Simulation summary

At the HSE06 hybrid DFT level, F on As's site in zinc-blende GaAs (F-43m) (net spin 0 μB at charge +2 and 1 μB at charge +1) (remark: one charge is never the lowest (negative U); such energies were too low in their lab check) shows a vertical emission energy for radiative electron capture at charge state +2 of 0.21 eV, an E_opt (vertical), electron photoionization to the conduction band from charge +1 of 1.12 eV, a vertical emission energy for radiative capture of a hole by the defect in charge state +1 of 0.23 eV and a Franck-Condon photoionization energy for hole release from charge +2 of 1.14 eV.

At the DFT (PBEsol) level, a V adatom on Cu(100) (remark: the same calculation in r2SCAN+rVV10 missed its lab check on metal adatoms) shows an adsorption energy referenced to the isolated gas-phase atom (negative if bound) of -3.531 eV.